Within HSE06 hybrid DFT, InGa3AlP5 in Cm is found to have a computed direct band gap of 2.143 eV.

Tl2Cu2SnSe4 (110) in Fmm2 (8.0 Å thin film) was studied in SOGGA, where its computed direct band gap equals 0.871 eV.

The (100) surface of CaCu2O3 in Pmmn (4.1 Å film) was studied in DFT (PBEsol), where its computed direct band gap equals 0.330 eV.

Within HSE06 hybrid DFT, In4P2AsSb (11-20) in P3m1 (10.7 Å thin film) is found to have a computed direct band gap of 1.341 eV.

Within DFT-LDA, Rb2TeCl6 (101) in I4/m (17.7 Å thin film) is found to have a computed direct band gap of 2.686 eV.

Within HSE12, the (11-20) surface of BaNiO3 in P63mc (8.4 Å film) is found to have a computed direct band gap of 2.929 eV.

Ruddlesden-Popper Ba2ZrO4 (100) (10.4 Å thin film) was studied in HSE06 hybrid DFT, where its computed direct band gap equals 3.848 eV.

Within HSE06 hybrid DFT, a two-dimensional (2D) nanosheet of Sn2S3 in P21/m (2L) is found to have a computed direct band gap of 1.727 eV.